Calculations on Li substituting for Zn in Ir3CuZn4 (I4/mmm) (6.25% Li) with r2SCAN+SOC yield a density of states within about 0.4 eV of the Fermi level of 0.451 states/eV per atom. With PBEsol, we obtain for Be_Ni (14-fold site) in Ni4 Ti3 (R-3) (1 in 16) a density of states within about 0.4 eV of the Fermi level of 0.879 states/eV per atom. With AM05, we obtain for Si3 Ti1 W1 Zr3 (P-6c2) a density of states within about 0.4 eV of the Fermi level of 0.609 states/eV per atom. With PBEsol, we obtain for V substituting for Ta in a sheet of Hf2TaS3Se3 (25% V) a density of states within about 0.4 eV of the Fermi level of 0.358 states/eV per atom, a spin polarisation near the Fermi level of 16.00 %, a net spin moment of the cell of 2.116 μB and a largest spin moment on one atom of 1.664 μB. Calculations on neutral V_Te (next to 3 Pt) in Pt1 Te4 Ti1 (P-3m1) (24-atom cell) with r2SCAN+D3(BJ) yield a density of states within about 0.4 eV of the Fermi level of 0.518 states/eV per atom. With r2SCAN, we obtain for Cr1 Ir1 Ti2 (P4/mmm) a density of states within about 0.4 eV of the Fermi level of 0.798 states/eV per atom. With optB88-vdW, we obtain for Hf_Sc in As1 Sc2 Sn1 (R-3m) (1 in 14) a density of states within about 0.4 eV of the Fermi level of 0.402 states/eV per atom. With r2SCAN+SOC, we obtain for Nb_Zr in C1 Ge1 Hf1 Zr1 (P-6m2) (1 in 8) a density of states within about 0.4 eV of the Fermi level of 0.365 states/eV per atom. With HSE06, we obtain for As_P (5-fold site) in Mo1 P2 (Cmc21) (12.5% As) a density of states within about 0.4 eV of the Fermi level of 0.123 states/eV per atom. Calculations on TiAu9 (C2/m) with LDA yield a density of states within about 0.4 eV of the Fermi level of 0.462 states/eV per atom. Calculations on neutral V_Au in As2 Au1 Ba1 Pt1 (P4/nmm) (30-atom cell) with PBEsol yield a density of states within about 0.4 eV of the Fermi level of 0.345 states/eV per atom. With HISS, we obtain for Fe substituting for Co (site 1 of 2) in Y5Co2Si (Fmmm) (1 in 8) (remark: doubtful: it relaxed to a cell whose proportions differ from the given one's by over 8%) a density of states within about 0.4 eV of the Fermi level of 0.596 states/eV per atom, a spin polarisation near the Fermi level of 3.42 %, a net spin moment of the cell of 5.979 μB and a largest spin moment on one atom of 3.296 μB. Calculations on C2 Ge4 Si5 Sn1 (P1) with LDA yield a density of states within about 0.4 eV of the Fermi level of 0.175 states/eV per atom. Calculations on Cu2 Ru3 Ta1 Ti4 (Cm) with SG4 yield a density of states within about 0.4 eV of the Fermi level of 0.685 states/eV per atom. With HSE12, we obtain for Pb_In in Hf4 In2 N7 Sc1 (C2/m) (1 in 4) a density of states within about 0.4 eV of the Fermi level of 0.115 states/eV per atom. With HSE12, we obtain for Sc_Ta (site 1 of 2) in C1 Ta1 Ti1 (R3m) (1 in 8) a density of states within about 0.4 eV of the Fermi level of 0.362 states/eV per atom.